## alpha-Al2O3 (No. 167), V(O)-Y(Al), q = +1, S = 1/2, approximately C1 symmetry
r²SCAN on HSE06 geometries results
total spin population on the Al atoms: 0.47 electrons
total spin population on the O atoms: 0.29 electrons
total spin population on the Y atoms: 0.24 electrons

## gas-phase dissociative ionization e⁻ + Si(NMe2)3(NEtMe) → Si(NMe2)2(NEtMe) + NMe2⁺ (rearranged) + 2 e⁻
B2GP-PLYP-D3(BJ)//ωB97X-D3(BJ) results
remark: not checked against measurements
thermodynamic threshold (T = 0 K): 9.95 eV

## (110)-oriented germanium in which every top surface atom carries one F atom, etch step (*Ge)GeF3 + *Ge-F → *Ge + *Ge + GeF4(g) (GeF4 leaving, with a neighbour's F; once the site has reacted with 2 F2), periodic slab with a lateral area of 1.36 nm²
HSE06-D3(BJ)//r²SCAN+rVV10 with a ωB97M-V cluster correction results
remark: r2SCAN+rVV10 missed its lab check on desorption; a better way to the gas may need less; may include the relief of strain in an etched pit; other bonds change too
energy required to desorb the volatile reaction product: -0.18 eV

## clean Si(001)-2×1, band of the antisymmetric deformation of CH3 bonded to Si (2 modes per cell) at the reacting site after the step SiH3CH3(g) → SiH2CH3* + H* (at neighbouring atoms of two dimers in one row (bare Ge and bare Ge)), 2.4 nm² cell
PBEsol results
remark: not checked against measurements; the product may have lower forms
IR band intensity per simulation cell (electric field along the surface normal): 0.1 km/mol